First-principles data

MoIr₂Al (P4/mmm), (110)-oriented surface, 6.0 Å thick film by DFT (r2SCAN) -> DOS within ~0.2 eV of EF 0.868 states/eV per atom
Ca2ScO3 (Immm), (001) surface, 19.7 Å film by DFT-PBEsol -> DOS within ~0.2 eV of EF 0.301 states/eV per atom
Ba₅Ga (P4/mmm), (110)-oriented surface, 8.8 Å thick film by hybrid DFT (HSE06) -> DOS within ~0.2 eV of EF 1.210 states/eV per atom
BaSrGe3 (Cmcm), (001) surface, 6.3 Å film by hybrid DFT (HSE06) -> DOS within ~0.2 eV of EF 0.508 states/eV per atom